At the DFT (LDA) level, Zr2InAl (I-4m2) shows a density of states within about 0.2 eV of the Fermi level of 0.597 states/eV per atom and a mean Fermi velocity of 3.148 10⁵ m/s. According to optB88-vdW, rhombohedral Na4SrP2 (R-3m, No. 166) has an electron effective mass of 0.12 m_e. At the MS0 level, NbRhAl2 (P4/mmm) shows a formation energy of -0.8 eV/atom. According to DFT (r2SCAN), rhombohedral KHI2 (R-3m, No. 166) has a density of 2.651 g/cm³, a mean distance to the nearest neighbour of 2.321 Å, a lattice constant a of 5.457 Å, a lattice constant c of 21.41 Å and a mean distance from the I site to its first shell of neighbours of 1.907 Å. According to hybrid DFT (HSE06), orthorhombic Cd3Cu (Pmm2, No. 25) (fixed Ag3Cu cell) has a calculated band gap of 0.0 eV. According to hybrid DFT (HSE06), trigonal Ge2As2Te5 (P-3m1, No. 164) (uniaxial [11-20] strain of -2.25%, laterally clamped) (remark: doubtful) has a calculated smallest direct gap of 0.513 eV. At the PET-OMat-S (machine-learned potential) level, rhombohedral Ta2VCo3 (R-3m, No. 166) shows a shear modulus (Hill average) of 95.91 GPa, a Young's modulus (Hill average) of 249.7 GPa, an elastic constant C11 of 361.4 GPa, an elastic constant C12 of 128.6 GPa, an elastic constant C13 of 136.5 GPa and an elastic constant C33 of 361.7 GPa. According to hybrid DFT (HSE06), Cd3Zn2S3Se2 (R3m) has a calculated smallest direct gap of 2.159 eV. At the HSEsol level, cubic FeNi2Ge (Fm-3m, No. 225) (remark: without LO-TO splitting) shows a highest zone-center phonon of 242 cm-1. According to DFT (r2SCAN), monoclinic LiSO3F (C2/m, No. 12) (remark: doubtful: it includes the strain energy of another functional's geometry) has a formation energy of -2.0 eV/atom. According to SevenNet-0 (machine-learned potential), trigonal Ba3SrTaNbO9 (P3m1, No. 156) has a formation energy of -3.0 eV/atom. At the rMS-RPBEl level, monoclinic TaWSe3S (Pm, No. 6) (biaxially strained by -0.75% in the (001) plane) shows a density of states within about 0.2 eV of the Fermi level of 0.492 states/eV per atom. According to DFT (r2SCAN), CuAu-type CuInS2 (+1% equibiaxial strain in (001), other strain components zero) has an energy relative to the unstrained cell of 2.119 meV/atom and a mean in-plane stress, positive in tension of 1.556 GPa. According to DFT (LDA), β-GaS has a lowest optical phonon at the zone centre (negative if imaginary) of 25.38 cm⁻¹. According to GW (G0W0 from HSE06), rhombohedral CuCNTe (R3m, No. 160) has a calculated band gap of 2.9 eV. According to hybrid DFT (HSE06), full-Heusler NbRu2Ga has a formation energy of -0.8 eV/atom.